Calculated properties

Crystal; Space group; Theory; Remark; Energy relative to the composition-weighted average of Mg3Y2Mn and Zn3Y2Mn in their P4/mmm forms [meV/atom]
Mg3Mn2Y4Zn3; No. 139; PET-OMat-S (machine-learned potential); doubtful: the cell and its end members may not have kept one structure; 29.08
Mg2ZnY2Mn; I4mm; DFT-PBEsol; doubtful: the cell and its end members may not have kept one structure; 18.59